Simulation summary

- LiCuO (I4/mmm): DD-r2SCANH with spin-orbit coupling offset of the lowest direct gap above the band gap computed with DD-r²SCANH 0.66 eV
- B2LaLuO6 (P21/m): DD-r2SCANH with spin-orbit coupling offset of the lowest direct gap above the band gap computed with DD-r²SCANH 0.12 eV
- InSbSe (Pm): DD-r2SCANH with spin-orbit coupling offset of the lowest direct gap above the band gap computed with DD-r²SCANH 0.31 eV
- KNaO6Ta2 (R3): DD-r2SCANH with spin-orbit coupling offset of the lowest direct gap above the band gap computed with DD-r²SCANH 0.00 eV
- Sn2GeO6 (P42/mnm): DD-r2SCANH with spin-orbit coupling offset of the lowest direct gap above the band gap computed with DD-r²SCANH 0.00 eV
- Cu3KSe2 (P-3m1): DD-r2SCANH with spin-orbit coupling offset of the lowest direct gap above the band gap computed with DD-r²SCANH 0.39 eV
- ordered InAs0.75P0.25 (Pmm2): DD-r2SCANH with spin-orbit coupling offset of the lowest direct gap above the band gap computed with DD-r²SCANH 0.00 eV
- RbErMgBr6 (P312): DD-r2SCANH (remark: 4f levels left out) offset of the lowest direct gap above the band gap computed with DD-r²SCANH 0.00 eV